Crystal & Symmetry & System & Method & Result \\
\hline
GePb11 & P31m & - & r2SCAN & mean atomic volume 40.1 Å^3/atom \\
Zr6PdSe2 & P-62m & - & N12 & near-Fermi-level density of states (DOS, window half-width ≈ 0.2 eV) 0.588 states/eV per atom \\
VIrCoNi & Pmmm & - & PBEsol & VRH Young's modulus 398.8 GPa; Hill-averaged Poisson ratio 0.264; polycrystalline P-wave velocity 6.204 km s⁻¹; polycrystalline transverse sound velocity 3.515 km s⁻¹; Debye temperature from elastic constants 512.2 K \\
AgFeO2 & P63/mmc & spins up-up-down-down & r2SCAN & max. atomic spin moment ms 3.842 Bohr magnetons \\